{"formula": "CaIrPtGe2", "sg": "I-4m2", "xc": "DFT (r2SCAN)", "magnitude of e²qQ/h at the Ir site [MHz]": 174, "frequency of the uppermost Ir NQR line [MHz]": 86.8, "main component Vzz of the EFG tensor at Pt [×10²¹ V/m²]": -1.75, "asymmetry parameter η of the Pt EFG tensor": 0.00}